* ordered ZrS1.5Se0.5 [#156]: HSEsol theoretical band gap 1.19 eV
* AsBiGa2 [#115], in the unit cell of Ga2AsSb: DFT (PBE) theoretical band gap 0.00 eV
* F4NaSc [#166], +2.4% strain along the [0001] axis, no transverse cell relaxation: GLLB-SC theoretical band gap 10.55 eV
* Tl3BiF6 [Fm-3m], at 0.5 GPa: PBE0 theoretical band gap 3.36 eV
* BaGeF6 [R-3m], +1.6% biaxial strain in the (0001) plane: hybrid DFT (HSE06) theoretical band gap 7.90 eV
* Ge3N8SiSn2 [#8], +2.4% strain along the [001] axis, no transverse cell relaxation: HSE06@PBE theoretical band gap 1.97 eV
* Al8Co4Zr [#139]: DFT (PBE) theoretical band gap 0.00 eV
* ordered In0.6Ga0.4P [#160], +0.75% axial strain in the [11-20] direction: DFT (PBE) theoretical band gap 0.66 eV